{"compound": "TiTaNb5Ru7", "space_group": "Amm2, orthorhombic", "method": "PET-OMat-S (machine-learned potential)", "average volume per atom [A^3/atom]": 15.9}